First-principles data

Pd3MgCu2 (P-3m1), on the lattice of Pd3AgCu2; WC; density of states within about 0.2 eV of the Fermi energy: 0.445 states/eV per atom
LaNiZn4 (P-6m2, No. 187); r²SCAN; calculated bandgap: 0.00 eV